Ga-Zn-O in the amorphous phase (Ga:Zn at. ratio 5:1), O atom (bonded to 2 Ga and 1 Zn; 2.95 Å from the defect) at an O vacancy (charge +2; the missing O was bonded to 3 Ga; nearest metals Ga at 1.9 Å, Ga at 2.8 Å, Ga at 2.9 Å, Ga at 3.1 Å and Ga at 3.6 Å) by r2SCAN (remark: not checked against measurements; a learned potential made the glass; includes a lasting rearrangement of the glass; without the cell's charged background, about 0.2 eV higher per unit of positive charge; with the core hole its sign may differ) => ΔE_B(O 1s, initial state) with respect to the pristine-film O average -0.27 eV, initial-state O 1s core-level binding energy shift relative to the same atom in the defect-free structure 0.23 eV
amorphous In-Ga-Zn oxide (In:Ga:Zn = 3:2:1), O atom (bonded to 1 In and 2 Ga; 2.38 Å from the defect) at interstitial H (charge -1; as a hydroxyl; nearest metals In at 2.6 Å, Ga at 2.6 Å, In at 2.6 Å, In at 2.6 Å and Ga at 2.9 Å) by r2SCAN (remark: not checked against measurements; a learned potential made the glass; it may ionize in a larger cell; metals trap two of the electrons, and in HSE06 such forms are almost never as stable as charge +1; without the cell's charged background, about 0.2 eV higher per unit of positive charge; with the core hole its sign may differ) => ΔE_B(O 1s, initial state) with respect to the pristine-film O average 0.53 eV, initial-state O 1s core-level binding energy shift relative to the same atom in the defect-free structure 0.03 eV